Computed values

We ran r²SCAN+rVV10//rev-vdW-DF2 on the reaction Al(dmap)(CH3)* → Al(dmap)* + CH3* on Al-terminated NiAl(100) (dmap: 1-dimethylamino-2-propoxide) (remark: the same calculation in rev-vdW-DF2 missed its lab check; no saddle was found on the path) and found that its maximum energy along the proposed reaction path, relative to the adsorbed reactant is 0.07 eV.